{"formula": "Zn3Se2S", "sg": "Cc", "case": "vacancy on the Zn sublattice, 4a site at (0.02, 0.42, 0.01)", "xc": "r²SCAN with HSE06 band edges", "(−1/−2) double acceptor level above the valence band [eV]": 1.15, "(−1/−2) double acceptor level below the conduction band [eV]": 1.52}
{"formula": "Ca11Al14O32", "sg": "C2", "case": "vacancy on the Al sublattice, 2a site at (0, 0.74, 0)", "xc": "hybrid DFT (HSE06)", "(+1/0) donor level above the valence band [eV]": 1.32, "(+1/0) donor level below the conduction band [eV]": 3.57, "(0/−1) acceptor level above the valence band [eV]": 1.58, "(0/−1) acceptor level below the conduction band [eV]": 3.31, "(−1/−3) transition level above the valence band [eV]": 3.16, "(−1/−3) transition level below the conduction band [eV]": 1.74}
{"formula": "Hf3N4 (hafnium(IV) nitride)", "sg": "C2/m", "case": "N self-interstitial", "xc": "DD-RSH-CAM", "(+3/+2) triple donor level above the valence band [eV]": 0.59, "(+3/+2) triple donor level below the conduction band [eV]": 1.40, "(0/−1) acceptor level above the valence band [eV]": 1.96, "(0/−1) acceptor level below the conduction band [eV]": 0.03}
{"formula": "O1-NiO2", "sg": "P-3m1", "case": "O vacancy", "xc": "r²SCAN+rVV10 with HSE06 band edges", "(0/−1) acceptor level above the valence band [eV]": 1.77, "(0/−1) acceptor level below the conduction band [eV]": 0.71}